monoclinic Bi1 I3 Zn3 in Pm, No. 6
functional: r2SCAN
remark: doubtful
average high-frequency dielectric constant: 6.486
long-wavelength refractive index n∞ averaged over polarisation directions: 2.547

triclinic Al1 Ca1 Ga3 O7 in P1, No. 1
functional: r2SCAN
average high-frequency dielectric constant: 3.018
long-wavelength refractive index n∞ averaged over polarisation directions: 1.737

tetragonal Cl1 Sb1 Sr4 Te2 in I4/mmm, No. 139, -1.2% biaxial strain in the (100) plane
functional: PBEsol
remark: doubtful
average high-frequency dielectric constant: 6.859
long-wavelength refractive index n∞ averaged over polarisation directions: 2.619

ZnCdHgAsI3 in Pm
functional: r²SCAN+D3(BJ)
remark: doubtful
average high-frequency dielectric constant: 5.913
long-wavelength refractive index n∞ averaged over polarisation directions: 2.432

orthorhombic Cd2 Mg1 S2 Te1 in Imm2, No. 44
functional: PBEsol
remark: doubtful
average high-frequency dielectric constant: 6.319
isotropic average of the lattice thermal conductivity tensor at 300 K: 5.242 W m⁻¹ K⁻¹
lattice thermal conductivity (κxx + κyy + κzz)/3 at 300 K with one isotope per element: 5.376 W m⁻¹ K⁻¹
long-wavelength refractive index n∞ averaged over polarisation directions: 2.514

rhombohedral Cs1 H2 K1 in R3m, No. 160
functional: AM05
average high-frequency dielectric constant: 3.061
long-wavelength refractive index n∞ averaged over polarisation directions: 1.750
refractive index difference ne − no: 0.035

Sr2Ca2SbBiO in I4mm, +2% uniaxial strain along [001], other dimensions held
functional: PBEsol
remark: doubtful
average high-frequency dielectric constant: 9.530
long-wavelength refractive index n∞ averaged over polarisation directions: 3.087

B2AsP in P-4m2, 1 + 1 superlattice
functional: BLYP
average high-frequency dielectric constant: 9.263
long-wavelength refractive index n∞ averaged over polarisation directions: 3.044